{"formula": "Ir2Cu", "sg": "P-3m1", "xc": "r²SCAN", "V/N [Å³ per atom]": 13.5}
{"formula": "SeO2", "sg": "Pmc21", "xc": "HSE06+D3", "calculated energy band gap [eV]": 5.18}